Computed values

* Cu3Au-type Pt3Cd: DFT-PBEsol (remark: doubtful: differences from other cells or methods may come from unequal k-meshes, smearings or other settings) lowest optical phonon at the zone centre (negative if imaginary) 115.8 cm⁻¹
* IrS2 (space group P42/mnm): DFT-PBEsol lowest optical phonon at the zone centre (negative if imaginary) -109.5 cm⁻¹